{"formula": "PbSi7", "sg": "Cmm2, #35", "xc": "MACE-MPA-0 (machine-learned potential)", "average volume per atom [Å^3/atom]": 24}
{"formula": "PbSi3CGe3", "sg": "Amm2, #38", "case": "(010)-plane biaxial strain: +0.75%", "xc": "HSE12s", "average volume per atom [Å^3/atom]": 19}
{"formula": "Ti4AlSb", "sg": "P-1, #2", "xc": "HSE06", "average volume per atom [Å^3/atom]": 17}
{"formula": "MnNi2Ga", "sg": "P4/mmm, #123", "xc": "r²SCAN", "average volume per atom [Å^3/atom]": 12}
{"formula": "GaGe5", "sg": "P-3m1, #164", "xc": "LDA", "average volume per atom [Å^3/atom]": 18}
{"formula": "AgCuCdGeSe2S2", "sg": "C2, #5", "xc": "AM05+U", "average volume per atom [Å^3/atom]": 23}
{"formula": "Li2In2S3Se", "sg": "C2, #5", "xc": "LDA", "average volume per atom [Å^3/atom]": 22}
{"formula": "Au3Cu5", "sg": "Cmmm, #65", "xc": "HSE06", "average volume per atom [Å^3/atom]": 14}